Simulation summary

* In3P2As (Pmm2, no. 25): PET-OMat-S (machine-learned potential) elastic-constant Debye temperature T_D 270.3 K